Simulation summary

At the rev-vdW-DF2 level, a bilayer of SnSSe (S-Sn-Se from the bottom) on GaSe midway between AbbA BcA and AbbA CaB stacking (sites lettered from the bottom, anions in capitals, strained to a common lattice) (remark: not checked against measurements; sensitive to the choice of valence shells) shows a relative energy (AbbA BcA stacking taken as zero) of 21.63 meV per unit cell and an interlayer separation measured between the facing planes of atoms of 3.169 angstrom.